Computed values

Nb(CH₃O)Cl₄ + CH₃OH → Nb(CH₃O)₂Cl₃ + HCl (gas-phase protonolysis) by ωB97X-D3(BJ) -> ΔS‡ (298 K, 1 bar, singlet path, vs. separated reactants) -171.0 J/(mol K), ZPE contribution to ΔH‡ relative to the separated reactants on the singlet surface -8.0 kJ/mol
gas-phase protolysis Ni(CH2CHCH2)2 + CH3C(O)OH → Ni(CH2CHCH2)(CH3C(O)O) + CH3CHCH2 by ωB97X-D3(BJ) -> ΔS‡ (298 K, 1 bar, singlet path, vs. separated reactants) -171.7 J/(mol K), ZPE contribution to ΔH‡ relative to the separated reactants on the singlet surface -7.5 kJ/mol
gas-phase ligand exchange SiH(N(CH₃)₂)3 + SiH₂Cl₂ → SiHCl(N(CH₃)₂)2 + SiH₂ClN(CH₃)₂ by ωB97X-D3(BJ) -> ΔS‡ (298 K, 1 bar, singlet path, vs. separated reactants) -200.9 J/(mol K), ZPE contribution to ΔH‡ relative to the separated reactants on the singlet surface 11.7 kJ/mol
vapor-phase conversion of SiH(CH₃)₂(N(CH₃)₂) to Si(CH₃)₃(N(CH₃)₂) through ligand exchange with Al(CH₃)₃ (coproduct AlH(CH₃)₂) by ωB97X-D3(BJ) -> ΔS‡ (298 K, 1 bar, singlet path, vs. separated reactants) -234.1 J/(mol K), ZPE contribution to ΔH‡ relative to the separated reactants on the singlet surface 14.6 kJ/mol